With r²SCAN, we obtain for cubic CeRhTe (F-43m) a magnetization of 0.16 T.
Calculations on monoclinic Ca2LaPtO6 (P2_1/c) with r²SCAN yield a magnetization of 0.085 T and a spin polarization ratio at the Fermi level of -99 %.
Calculations on orthorhombic Fe4Ni (Fmmm) with r²SCAN yield a magnetization of 2.31 T and a spin polarization ratio at the Fermi level of -66 %. Experiment gives Fe0.8Ni0.2 (alloy) a saturation moment per atom of 2.22 μB.
With r²SCAN, we obtain for Ag3MnCr8S16 (R3m) a magnetization of 0.58 T and a spin polarization ratio at the Fermi level of 91 %.
With r2SCAN+U, we obtain for rhombohedral KAg2PuCl6 (R-3) a magnetization of 0.20 T.
With r²SCAN, we obtain for monoclinic Ni3Pt2 (Pm) a magnetization of 0.59 T and a spin polarization ratio at the Fermi level of -55 %.
With r²SCAN, we obtain for LaCeZn2As2O2 (P4mm) a magnetization of 0.077 T and a spin polarization ratio at the Fermi level of 89 %.
Calculations on monoclinic Co3Ir2Pt2 (C2/m) with r²SCAN yield a magnetization of 0.92 T and a spin polarization ratio at the Fermi level of -29 %.
Calculations on cubic TaFe4Ni (F-43m) with r²SCAN yield a magnetization of 1.40 T and a spin polarization ratio at the Fermi level of 0.0 %.
Calculations on trigonal RbKUBr6 (P-31c) with r2SCAN+U yield a magnetization of 0.061 T.
Calculations on orthorhombic Ce2CoTiS5 (Cmc2_1) with r²SCAN yield a magnetization of 0.13 T.
With r²SCAN, we obtain for hexagonal V4MoS8 (P6_3/mmc) a magnetization of 0.11 T and a spin polarization ratio at the Fermi level of -9 %.